Computed values

Within PBE, L11 PdPt is found to have a ΔH_f of -0.03 eV atom⁻¹.
Within PET-OMAD-S (machine-learned potential), trigonal AlI3P3Pt4Tl (No. 156) is found to have a ΔH_f of -0.29 eV atom⁻¹.
A sheet of Ge3Si3P4As2 (Cm) (1 layer) was studied in r²SCAN+D3(BJ) (remark: doubtful: it includes the strain energy of another functional's geometry), where its ΔH_f equals -0.02 eV atom⁻¹.
monoclinic MgO6Si2Zn (No. 8) was studied in MACE-MPA-0 (machine-learned potential), where its ΔH_f equals -2.62 eV atom⁻¹.